Computed values

Q: What does HSE06 give for N on O's site near the interface of amorphous HfO2 on amorphous InGaZn4O7 (6.7 Å into the amorphous InGaZn4O7 from interface 1) (remark: one site in one model; includes a wider rearrangement of the stack; this method missed its lab check)?
A: The thermodynamic transition level ε(+3/+2) relative to the valence band maximum of amorphous InGaZn4O7 is 1.24 eV.

Task: estimate the HISS result for an O vacancy with added N near the interface of amorphous Al2O3 on amorphous InGaZn4O7 (0.1 Å into the amorphous Al2O3 from interface 1) (remark: one site in one model; includes a wider rearrangement of the stack; the same calculation in HSE06 missed its lab check).
Answer: thermodynamic transition level ε(+3/+2) relative to the valence band maximum of amorphous InGaZn4O7 1.05 eV, thermodynamic transition level ε(+2/+1) relative to the valence band maximum of amorphous InGaZn4O7 2.17 eV and thermodynamic transition level ε(+2/-1) relative to the valence band maximum of amorphous InGaZn4O7 2.10 eV